Simulation summary

MS-B86bl predicts that Fr2AgAsCl6 in Fm-3m (under biaxial strain of -1.2% in the (001) plane) has an E_strained − E_unstrained of 0.269 meV atom⁻¹ and an average of the two in-plane principal stresses (tension taken as positive) of -0.145 GPa.
MACE-MPA-0 (machine-learned potential) predicts that Ti4N3 in Cmmm (-0.75% uniaxial strain along [010]) has an E_strained − E_unstrained of 0.581 meV atom⁻¹ and a stress along the uniaxial loading direction (positive for tension) of -2.288 GPa.
PBEsol predicts that TiSi2C3 in I-4m2 (-0.75% uniaxial strain along [001]) has an E_strained − E_unstrained of 0.496 meV atom⁻¹ and a stress along the uniaxial loading direction (positive for tension) of -1.774 GPa.
r2SCAN gives Cu3N in Pm-3m (+2.25% biaxial strain in the (001) plane) an E_strained − E_unstrained of 11.87 meV atom⁻¹ and an average of the two in-plane principal stresses (tension taken as positive) of 5.893 GPa.
PET-OMAD-S (machine-learned potential) gives TiAl3-type Pd3In in I4/mmm (+1% biaxial strain in the (110) plane) an E_strained − E_unstrained of 1.929 meV atom⁻¹ and an average of the two in-plane principal stresses (tension taken as positive) of 1.964 GPa.
r2SCAN gives CdHg4SeTe4 in R3m (+3% biaxial strain in the (11-20) plane) an E_strained − E_unstrained of 12.32 meV atom⁻¹ and an average of the two in-plane principal stresses (tension taken as positive) of 1.927 GPa.
PBEsol gives RbYS2 in P63/mmc (+2.25% biaxial strain parallel to (10-10), zero out-of-plane strain) an E_strained − E_unstrained of 8.648 meV atom⁻¹ and an average of the two in-plane principal stresses (tension taken as positive) of 2.215 GPa.
r2SCAN gives ordered AlSb0.6As0.4 in Cm (under biaxial strain of +0.75% in the (001) plane) an E_strained − E_unstrained of 1.060 meV atom⁻¹ and an average of the two in-plane principal stresses (tension taken as positive) of 0.842 GPa.
PET-OMAD-S (machine-learned potential) gives InCu2Sn4 in R-3m (under biaxial strain of -1% in the (11-20) plane) an E_strained − E_unstrained of 0.994 meV atom⁻¹ and an average of the two in-plane principal stresses (tension taken as positive) of -0.684 GPa.
r2SCAN gives 2H-BaNiO3 in P63/mmc (-3% uniaxial strain along [0001]) an E_strained − E_unstrained of 10.28 meV atom⁻¹ and a stress along the uniaxial loading direction (positive for tension) of -8.420 GPa.
PBEsol predicts that cubic indium(III) phosphide in F-43m (+1.6% [110] uniaxial strain) has an E_strained − E_unstrained of 1.731 meV atom⁻¹ and a stress along the uniaxial loading direction (positive for tension) of 1.360 GPa.
r²SCAN+rVV10 predicts that AlBN2 in Pm (under biaxial strain of +1.5% in the (100) plane) has an E_strained − E_unstrained of 3.706 meV atom⁻¹ and an average of the two in-plane principal stresses (tension taken as positive) of 4.385 GPa.
MEAM (force field) predicts that B1 aluminum nitride (under biaxial strain of -3.6% in the (001) plane) has an E_strained − E_unstrained of 43.48 meV atom⁻¹ and an average of the two in-plane principal stresses (tension taken as positive) of -24.80 GPa.
AM05 predicts that GeSi10C in P3m1 (under biaxial strain of -3% in the (0001) plane) has an E_strained − E_unstrained of 22.43 meV atom⁻¹ and an average of the two in-plane principal stresses (tension taken as positive) of -6.599 GPa.
N12 predicts that Cd3Hg3Se5Te in P3m1 (-1.5% biaxial strain in the (10-10) plane) has an E_strained − E_unstrained of 2.936 meV atom⁻¹ and an average of the two in-plane principal stresses (tension taken as positive) of -0.982 GPa.
WC predicts that Pb4Cd2Se5Te in P-3m1 (-0.75% biaxial strain in the (0001) plane) has an E_strained − E_unstrained of 0.783 meV atom⁻¹ and an average of the two in-plane principal stresses (tension taken as positive) of -0.613 GPa.